First-principles data

- β-GaS, two-dimensional crystal, 2 layers: r2SCAN+D4 calculated minimum direct energy gap 2.703 eV [experiment: bulk GaS (P63/mmc): smallest direct gap 2.8 eV (298 K, approximate one-photon absorption edge)]